First-principles data

## amorphous InGaZnO4 cooled from the melt at 270 K/ps, metal with a share of the trapped electrons at an O vacancy (charge 0)
LAK on r²SCAN geometries results
remark: such values missed their lab check; a learned potential made the glass; some sites aren't minima in HSE06; some sites include a lasting rearrangement of the glass
size of the quadrupole coupling C_Q of ⁶⁷Zn (mean over 11 sites where that is Zn): 25.9 MHz
size of the quadrupole coupling C_Q of ⁶⁷Zn (lowest of 11 sites where that is Zn): 9.3 MHz
size of the quadrupole coupling C_Q of ⁶⁷Zn (highest of 11 sites where that is Zn): 47.5 MHz
scatter (1σ) of the size of the quadrupole coupling C_Q of ⁶⁷Zn (over 11 sites where that is Zn): 12.8 MHz

## amorphous 1:1:4 indium-gallium-zinc oxide, nearest metal to an H on metal at interstitial H (charge -1)
r²SCAN results
remark: such values missed their lab check; a learned potential made the glass; some sites include a lasting rearrangement of the glass; most sites probably have a lower form
size of the quadrupole coupling C_Q of ⁶⁷Zn (mean over 10 sites where that is Zn): 20.7 MHz
size of the quadrupole coupling C_Q of ⁶⁷Zn (lowest of 10 sites where that is Zn): 9.2 MHz
size of the quadrupole coupling C_Q of ⁶⁷Zn (highest of 10 sites where that is Zn): 36.1 MHz
scatter (1σ) of the size of the quadrupole coupling C_Q of ⁶⁷Zn (over 10 sites where that is Zn): 8.5 MHz
size of the quadrupole coupling C_Q of ⁷¹Ga (mean over 4 sites where that is Ga): 23.8 MHz
size of the quadrupole coupling C_Q of ⁷¹Ga (lowest of 4 sites where that is Ga): 20.5 MHz

## amorphous 2:1:3 indium-gallium-zinc oxide, nearest metal to an H on metal at an O vacancy holding one H (charge -1; with two electrons trapped on metals)
LAK on r²SCAN geometries results
remark: such values missed their lab check; a learned potential made the glass; some sites may ionize in a larger cell; some sites include a lasting rearrangement of the glass; most sites are probably less stable than at charge +1
size of the quadrupole coupling C_Q of ⁶⁷Zn (mean over 5 sites where that is Zn): 27.8 MHz
size of the quadrupole coupling C_Q of ⁶⁷Zn (lowest of 5 sites where that is Zn): 23.0 MHz
size of the quadrupole coupling C_Q of ⁶⁷Zn (highest of 5 sites where that is Zn): 38.5 MHz
scatter (1σ) of the size of the quadrupole coupling C_Q of ⁶⁷Zn (over 5 sites where that is Zn): 6.2 MHz

## amorphous In-Zn oxide (In:Zn = 1:2), nearest metal to an H on metal at an O vacancy holding two H (charge 0)
HSE06 on r²SCAN geometries results
remark: such values missed their lab check; a learned potential made the glass
size of the quadrupole coupling C_Q of ⁶⁷Zn (mean over 4 sites where that is Zn): 19.6 MHz
size of the quadrupole coupling C_Q of ⁶⁷Zn (lowest of 4 sites where that is Zn): 14.8 MHz
size of the quadrupole coupling C_Q of ⁶⁷Zn (highest of 4 sites where that is Zn): 23.7 MHz
scatter (1σ) of the size of the quadrupole coupling C_Q of ⁶⁷Zn (over 4 sites where that is Zn): 4.4 MHz

## amorphous 1:3:6 indium-gallium-zinc oxide, metal with a share of the trapped electrons at interstitial H (charge -1; with two electrons trapped on metals)
r²SCAN results
remark: such values missed their lab check; a learned potential made the glass; some sites may ionize in a larger cell; some sites include a lasting rearrangement of the glass; most sites are probably less stable than at charge +1
size of the quadrupole coupling C_Q of ⁶⁷Zn (mean over 10 sites where that is Zn): 20.9 MHz
size of the quadrupole coupling C_Q of ⁶⁷Zn (lowest of 10 sites where that is Zn): 10.9 MHz
size of the quadrupole coupling C_Q of ⁶⁷Zn (highest of 10 sites where that is Zn): 41.2 MHz
scatter (1σ) of the size of the quadrupole coupling C_Q of ⁶⁷Zn (over 10 sites where that is Zn): 9.1 MHz

## amorphous 4:2:3 indium-gallium-zinc oxide, nearest metal to an H on metal at an O vacancy holding one H (charge +1)
LAK on r²SCAN geometries results
remark: such values missed their lab check; a learned potential made the glass; some sites include a lasting rearrangement of the glass
size of the quadrupole coupling C_Q of ⁶⁷Zn (mean over 4 sites where that is Zn): 21.6 MHz
size of the quadrupole coupling C_Q of ⁶⁷Zn (lowest of 4 sites where that is Zn): 16.8 MHz
size of the quadrupole coupling C_Q of ⁶⁷Zn (highest of 4 sites where that is Zn): 27.3 MHz
scatter (1σ) of the size of the quadrupole coupling C_Q of ⁶⁷Zn (over 4 sites where that is Zn): 5.0 MHz
size of the quadrupole coupling C_Q of ⁷¹Ga (mean over 7 sites where that is Ga): 20.8 MHz
size of the quadrupole coupling C_Q of ⁷¹Ga (lowest of 7 sites where that is Ga): 11.3 MHz

## amorphous GaZnO_x (Ga/Zn = 1/1), nearest metal to an H on metal at an O vacancy holding one H (charge +1)
HSE06 on r²SCAN geometries results
remark: such values missed their lab check; a learned potential made the glass; some sites include a lasting rearrangement of the glass
size of the quadrupole coupling C_Q of ⁶⁷Zn (mean over 4 sites where that is Zn): 16.9 MHz
size of the quadrupole coupling C_Q of ⁶⁷Zn (lowest of 4 sites where that is Zn): 8.5 MHz
size of the quadrupole coupling C_Q of ⁶⁷Zn (highest of 4 sites where that is Zn): 23.6 MHz
scatter (1σ) of the size of the quadrupole coupling C_Q of ⁶⁷Zn (over 4 sites where that is Zn): 6.2 MHz

## amorphous Ga-Zn oxide (Ga:Zn = 1:5), metal with a share of the trapped electrons at an O vacancy (charge 0)
r²SCAN results
remark: such values missed their lab check; a learned potential made the glass
size of the quadrupole coupling C_Q of ⁶⁷Zn (mean over 10 sites where that is Zn): 24.6 MHz
size of the quadrupole coupling C_Q of ⁶⁷Zn (lowest of 10 sites where that is Zn): 11.1 MHz
size of the quadrupole coupling C_Q of ⁶⁷Zn (highest of 10 sites where that is Zn): 40.0 MHz
scatter (1σ) of the size of the quadrupole coupling C_Q of ⁶⁷Zn (over 10 sites where that is Zn): 10.5 MHz
size of the quadrupole coupling C_Q of ⁶⁷Zn (mean over the 3 sites where it's bonded to 2 O): 38.3 MHz
size of the quadrupole coupling C_Q of ⁶⁷Zn (mean over the 7 sites where it's bonded to 3 O): 18.7 MHz